rhombohedral magnesium metagermanate (R3c) / r2SCAN meta-GGA / density ρ 5.09 g/cm3 / cohesive energy (E_coh) 5.09 eV/atom [lab value: MgGeO3 (ilmenite, R-3): density = 4.97 g/cm³]
K3Na2I5 (Immm) / r2SCAN+rVV10 / density ρ 3.40 g/cm3 / energy above the lowest-energy combination of other phases 13 meV atom⁻¹ / cohesive energy (E_coh) 2.82 eV/atom
monoclinic Ti3NaN4 (C2/m) / r2SCAN meta-GGA / density ρ 4.68 g/cm3 / cohesive energy (E_coh) 5.84 eV/atom / DOS at the Fermi level 0.27 per eV per atom
cubic PbAuNa2 (F-43m) / r2SCAN meta-GGA / density ρ 8.27 g/cm3 / energy above the lowest-energy combination of other phases 22 meV atom⁻¹ / DOS at the Fermi level 0.33 per eV per atom
hexagonal Tc3MoZr2 (P63/mmc) / r2SCAN meta-GGA / density ρ 9.13 g/cm3 / energy above the lowest-energy combination of other phases 32 meV atom⁻¹ / cohesive energy (E_coh) 6.25 eV/atom / DOS at the Fermi level 1.08 per eV per atom
hexagonal AuRa3 (P6322) / r2SCAN meta-GGA / density ρ 6.19 g/cm3 / cohesive energy (E_coh) 2.35 eV/atom
rhombohedral Bi2BaK4 (R-3m) / r2SCAN meta-GGA / density ρ 3.92 g/cm3 / energy above the lowest-energy combination of other phases 57 meV atom⁻¹ / cohesive energy (E_coh) 2.07 eV/atom
Cu2GeSe4 (I-42m) / r2SCAN meta-GGA / density ρ 5.42 g/cm3 / energy above the lowest-energy combination of other phases 67 meV atom⁻¹ / cohesive energy (E_coh) 3.33 eV/atom / DOS at the Fermi level 0.80 per eV per atom
tetragonal Ni2YbGeP (I4mm) / r2SCAN meta-GGA / density ρ 8.86 g/cm3 / energy above the lowest-energy combination of other phases -7 meV atom⁻¹ / cohesive energy (E_coh) 4.56 eV/atom / DOS at the Fermi level 0.72 per eV per atom
orthorhombic LaI2Br (Cmcm) / r2SCAN+rVV10 / density ρ 5.28 g/cm3 / energy above the lowest-energy combination of other phases 7 meV atom⁻¹ / cohesive energy (E_coh) 4.07 eV/atom
triclinic Ge2SiO7B (P1) / r2SCAN+rVV10 / density ρ 3.18 g/cm3 / cohesive energy (E_coh) 5.76 eV/atom
tetragonal BiMgRb (P4/nmm) / r2SCAN+rVV10 / density ρ 5.02 g/cm3 / energy above the lowest-energy combination of other phases -148 meV atom⁻¹ / cohesive energy (E_coh) 2.35 eV/atom
cubic ZnOs2W (Fm-3m) / r2SCAN meta-GGA / density ρ 18.21 g/cm3 / energy above the lowest-energy combination of other phases 75 meV atom⁻¹ / cohesive energy (E_coh) 6.36 eV/atom / DOS at the Fermi level 0.14 per eV per atom
orthorhombic Co4SrSi2P10 (Pnnm) / r2SCAN meta-GGA / density ρ 4.77 g/cm3 / energy above the lowest-energy combination of other phases 47 meV atom⁻¹ / cohesive energy (E_coh) 4.31 eV/atom
trigonal CaGe3HCl5 (P3m1) / vdW-DF-cx / density ρ 2.84 g/cm3 / energy above the lowest-energy combination of other phases 60 meV atom⁻¹
InTa2S4 (P3m1) / r2SCAN+rVV10 / density ρ 7.10 g/cm3 / energy above the lowest-energy combination of other phases 50 meV atom⁻¹ / cohesive energy (E_coh) 5.59 eV/atom / DOS at the Fermi level 0.45 per eV per atom
trigonal ZrHf2S6 (P-31m) / r2SCAN meta-GGA / density ρ 4.98 g/cm3 / energy above the lowest-energy combination of other phases 0 meV atom⁻¹ / cohesive energy (E_coh) 5.82 eV/atom
tetragonal silver bismuth sulfide (P4/nmm) / r2SCAN meta-GGA / density ρ 6.41 g/cm3 / energy above the lowest-energy combination of other phases 104 meV atom⁻¹ / cohesive energy (E_coh) 2.98 eV/atom [lab value: AgBiS2 (matildite, P-3m1): density = 6.9 g/cm³]
hexagonal RbCs2 (P63/mmc) / r2SCAN meta-GGA / density ρ 1.71 g/cm3 / cohesive energy (E_coh) 0.70 eV/atom
monoclinic Co9Y2Li3O18 (C2/m) / r2SCAN meta-GGA / density ρ 5.45 g/cm3 / energy above the lowest-energy combination of other phases 7 meV atom⁻¹ / cohesive energy (E_coh) 5.22 eV/atom
hexagonal Li3Ge (P63/mmc) / r2SCAN meta-GGA / density ρ 2.28 g/cm3 / energy above the lowest-energy combination of other phases 91 meV atom⁻¹ / cohesive energy (E_coh) 2.44 eV/atom / DOS at the Fermi level 0.48 per eV per atom
orthorhombic Ac2CaTe7 (Cmmm) / r2SCAN+rVV10 / density ρ 6.73 g/cm3 / energy above the lowest-energy combination of other phases 41 meV atom⁻¹ / cohesive energy (E_coh) 4.10 eV/atom / DOS at the Fermi level 0.16 per eV per atom
rock-salt tin telluride (Fm-3m) / r2SCAN meta-GGA / density ρ 6.31 g/cm3 / cohesive energy (E_coh) 3.01 eV/atom [lab value: density = 6.5 g/cm³, cohesive energy = 568 kJ/mol (heats of formation)]
K3P4F3 (P2/m) / r2SCAN+rVV10 / density ρ 2.68 g/cm3 / cohesive energy (E_coh) 3.68 eV/atom